Computed values

Within HSE06-D3(BJ) on r2SCAN+rVV10 geometries, 4-layer GaSe with AbbA BccB CaaC BccB stacking (stacking written from the bottom layer up, anion sites capitalized) (remark: not checked against measurements) is found to have a change in electrostatic potential from the bottom vacuum to the top vacuum of -15.5 mV and an out-of-plane 2D polarisation (positive upwards) of -0.137 pC/m.

Within optB86b-vdW, a bilayer of α-In2Se3-type Al2Te3 (fourfold side down) in AbBcA AbBcA stacking (stacking written from the bottom layer up, anion sites capitalized) (remark: not checked against measurements; rough, as the gap is nearly or fully closed) is found to have a change in electrostatic potential from the bottom vacuum to the top vacuum of -2097.9 mV.

a bilayer of BiTeBr (Te-Bi-Br from the bottom) in AbC AbC stacking (stacking written from the bottom layer up, anion sites capitalized) was studied in r2SCAN+rVV10 (remark: not checked against measurements), where its change in electrostatic potential from the bottom vacuum to the top vacuum equals -1599.0 mV and its Δne transferred from the lower to the upper layer equals -0.36 ×10¹² cm⁻².

Within HSE06-D3(BJ) on r2SCAN+rVV10 geometries, a parallel bilayer of H-WTe2 on SnS2 in AbC AbA stacking (sites labeled bottom to top, uppercase for anions and lowercase for cations, strained to the same lattice parameter) (remark: not checked against measurements; rough at this method's coarser settings) is found to have a change in electrostatic potential from the bottom vacuum to the top vacuum of 53.5 mV.

a bilayer of ZrSSe (Se-Zr-S from the bottom) on SnS2 in AbC AbC stacking (sites lettered from the bottom, anions in capitals, strained to a common lattice) was studied in optB86b-vdW (remark: not checked against measurements), where its change in electrostatic potential from the bottom vacuum to the top vacuum equals 68.6 mV, its in-plane rigid-layer mode frequency equals 20.9 cm-1 and its wavenumber of the rigid-layer breathing mode equals 34.4 cm-1.

Within HSE06-D3(BJ) on r2SCAN+rVV10 geometries, a bilayer of GaSe-type GaInS2 (S-Ga-In-S from the bottom) on SnS2 in AbC BaaB stacking (sites lettered from the bottom, anions in capitals, strained to a common lattice) (remark: not checked against measurements) is found to have a change in electrostatic potential from the bottom vacuum to the top vacuum of -456.3 mV.

Within rev-vdW-DF2, a bilayer of boron phosphide on WSSe (Se-W-S from the bottom) midway between AbA Ba and AbA Cb stacking (sites labeled bottom to top, uppercase for anions and lowercase for cations, strained to the same lattice parameter) (remark: not checked against measurements) is found to have a change in electrostatic potential from the bottom vacuum to the top vacuum of -572.1 mV.

a bilayer of H-WSeTe (Se-W-Te from the bottom) in AbA BaB stacking (stacking written from the bottom layer up, anion sites capitalized) was studied in HSE06-D3(BJ) on r2SCAN+rVV10 geometries (remark: not checked against measurements), where its change in electrostatic potential from the bottom vacuum to the top vacuum equals 1458.4 mV.

Within optB86b-vdW, a bilayer of SnSSe (Se-Sn-S from the bottom) on PtSe2 in AbC BaC stacking (sites lettered from the bottom, anions in capitals, strained to a common lattice) (remark: not checked against measurements) is found to have a change in electrostatic potential from the bottom vacuum to the top vacuum of -327.0 mV, an in-plane rigid-layer mode frequency of 14.7 cm-1 and a wavenumber of the rigid-layer breathing mode of 28.0 cm-1.

a bilayer of PtSSe (Se-Pt-S from the bottom) on GaS in AbbA AbC stacking (sites labeled bottom to top, uppercase for anions and lowercase for cations, strained to the same lattice parameter) was studied in rev-vdW-DF2 (remark: not checked against measurements), where its change in electrostatic potential from the bottom vacuum to the top vacuum equals -777.0 mV.

AbA BcB-stacked Janus bilayer MoSSe (Se-Mo-S/S-Mo-Se) (compressive normal stress of 8 GPa across the layers, letters run bottom to top, capital letters denote anions) was studied in optB86b-vdW (remark: not checked against measurements), where its change in electrostatic potential from the bottom vacuum to the top vacuum equals -156.3 mV, its in-plane rigid-layer mode frequency equals 36.9 cm-1, its wavenumber of the rigid-layer breathing mode equals 65.8 cm-1, its EVB(K) − E_(VB−1)(K) equals 169 meV and its interlayer electrostatic potential difference (top minus bottom, averaged over each layer's atoms) equals -152.5 mV.

Within rev-vdW-DF2, a parallel bilayer of GaSe-type InS on ZrSe2 in AbC BccB stacking (sites lettered from the bottom, anions in capitals, strained to a common lattice) (remark: not checked against measurements) is found to have a change in electrostatic potential from the bottom vacuum to the top vacuum of -53.7 mV, an in-plane rigid-layer mode frequency of 11.5 cm-1 and a wavenumber of the rigid-layer breathing mode of 29.0 cm-1.

a bilayer of GaSe-type In2SeTe (Se-In-In-Te from the bottom) in AbbA CbbC stacking (stacking written from the bottom layer up, anion sites capitalized) was studied in HSE06-D3(BJ) on r2SCAN+rVV10 geometries (remark: not checked against measurements), where its change in electrostatic potential from the bottom vacuum to the top vacuum equals 505.9 mV.

Within HSE06-D3(BJ) on r2SCAN+rVV10 geometries, AbA BcB-stacked Janus bilayer WSSe (Se-W-S/S-W-Se) (biaxially strained by +2%, stacking written from the bottom layer up, anion sites capitalized) (remark: not checked against measurements) is found to have a change in electrostatic potential from the bottom vacuum to the top vacuum of -62.5 mV.